DFT-PBE predicts that zincblende SiGe in F-43m, No. 216 (remark: doubtful: it includes the strain energy of another functional's geometry) has a ΔE_f of 0.03 eV per atom.